Computed values

Calculations on CuNi6S8 (R-3) with DFT (r2SCAN) yield an energy of formation of -0.35 eV/atom.
With DFT (r2SCAN), we obtain for Ac2PaPuN6 (P21/c) an energy of formation of -1.46 eV/atom.